Computed values

Formula  Symmetry  Case  Functional  Result
orthorhombic TaCoCu2  No. 59  -  r2SCAN  density 12.10 g/cm3; mean nearest-neighbor separation 2.453 angstrom; unit-cell parameter a 4.313 angstrom; cell length b 4.923 angstrom; c-axis length 4.742 angstrom; mean distance d_avg of the 12 nearest atoms from the Co site 2.616 angstrom
orthorhombic PdAgCuS4  No. 74  pressurized to 6 GPa  HSE06  calculated electronic band gap 0.00 eV